{"compound": "SrGa2As2", "space_group": "P2/m, #10", "measured": "density = 5.175 g/cm³ (monoclinic, 200 K, X-ray density)", "method": "r2SCAN meta-GGA", "ρ [g/cm³]": 5.13, "signed distance to the hull of all other phases (positive above) [meV atom⁻¹]": -21, "atomisation energy per atom [eV atom⁻¹]": 3.43}